Calculated properties

Ba2SrTi3O9 (P3m1) / MACE-MPA-0 (machine-learned potential) / C44 38.60 GPa / isotropic Poisson ratio (VRH) 0.292 / longitudinal wave speed cL in a polycrystal 5.789 km s⁻¹ / transverse acoustic velocity vT in polycrystalline form 3.137 km s⁻¹ / Debye temperature derived from elastic moduli 442.1 K
trigonal BaSrZn2SiGa (No. 156) / PBEsol / C44 26.49 GPa / bulk resistivity × MFP, directional mean 20.19 10⁻¹⁶ Ω m² / ρ0λ within the basal plane 14.91 10⁻¹⁶ Ω m² / isotropic Poisson ratio (VRH) 0.272 / longitudinal wave speed cL in a polycrystal 3.966 km s⁻¹ / transverse acoustic velocity vT in polycrystalline form 2.219 km s⁻¹
tetragonal CdLiCsTe2 (No. 119) / MACE-MPA-0+D3(BJ) (machine-learned potential) / C44 10.67 GPa / isotropic Poisson ratio (VRH) 0.260 / longitudinal wave speed cL in a polycrystal 2.580 km s⁻¹ / transverse acoustic velocity vT in polycrystalline form 1.470 km s⁻¹ / Debye temperature derived from elastic moduli 151.0 K
Sr3PCl3 (Pm-3m) / PBEsol / C44 16.15 GPa / isotropic Poisson ratio (VRH) 0.239 / longitudinal wave speed cL in a polycrystal 4.675 km s⁻¹ / transverse acoustic velocity vT in polycrystalline form 2.739 km s⁻¹ / Debye temperature derived from elastic moduli 290.2 K
Au3N (Pm-3m) / HISS / C44 18.23 GPa / isotropic Poisson ratio (VRH) 0.375 / longitudinal wave speed cL in a polycrystal 3.483 km s⁻¹ / transverse acoustic velocity vT in polycrystalline form 1.560 km s⁻¹ / Debye temperature derived from elastic moduli 195.1 K
tetragonal AcNaPH (No. 129) / SevenNet-0 (machine-learned potential) / C44 22.72 GPa / isotropic Poisson ratio (VRH) 0.319 / longitudinal wave speed cL in a polycrystal 3.925 km s⁻¹ / transverse acoustic velocity vT in polycrystalline form 2.025 km s⁻¹ / Debye temperature derived from elastic moduli 244.3 K
tetragonal TaRuO4 (No. 109) / PBEsol (remark: doubtful) / C44 105.5 GPa / isotropic Poisson ratio (VRH) 0.325 / longitudinal wave speed cL in a polycrystal 6.795 km s⁻¹ / transverse acoustic velocity vT in polycrystalline form 3.460 km s⁻¹ / Debye temperature derived from elastic moduli 518.5 K
hexagonal NiScSi (No. 189) / PET-OMat-S (machine-learned potential) / C44 91.13 GPa / isotropic Poisson ratio (VRH) 0.272 / longitudinal wave speed cL in a polycrystal 6.770 km s⁻¹ / transverse acoustic velocity vT in polycrystalline form 3.790 km s⁻¹ / Debye temperature derived from elastic moduli 513.0 K
trigonal ordered Ge0.4375Sn0.5625 (No. 156) / PET-OMat-S (machine-learned potential) / C44 21.16 GPa / isotropic Poisson ratio (VRH) 0.244 / Vickers hardness predicted by an empirical model 3.886 GPa / longitudinal wave speed cL in a polycrystal 3.789 km s⁻¹ / transverse acoustic velocity vT in polycrystalline form 2.204 km s⁻¹ / Debye temperature derived from elastic moduli 232.0 K
cubic ZnMgGe (No. 216) / PBEsol / C44 31.31 GPa / polarization-averaged intraband plasma energy 4.281 eV / bulk resistivity × MFP, directional mean 23.28 10⁻¹⁶ Ω m² / isotropic Poisson ratio (VRH) 0.316 / longitudinal wave speed cL in a polycrystal 4.464 km s⁻¹ / transverse acoustic velocity vT in polycrystalline form 2.314 km s⁻¹
Y3Sc2Al2N7 (R-3m) / PET-MAD-S 1.6 (machine-learned potential) / C44 125.8 GPa / isotropic Poisson ratio (VRH) 0.240 / longitudinal wave speed cL in a polycrystal 8.036 km s⁻¹ / transverse acoustic velocity vT in polycrystalline form 4.702 km s⁻¹ / Debye temperature derived from elastic moduli 681.1 K
rhombohedral magnesium germanium nitride (No. 166) / PET-OMAD-S (machine-learned potential) / C44 123.7 GPa / isotropic Poisson ratio (VRH) 0.186 / longitudinal wave speed cL in a polycrystal 8.502 km s⁻¹ / transverse acoustic velocity vT in polycrystalline form 5.280 km s⁻¹ / Debye temperature derived from elastic moduli 819.4 K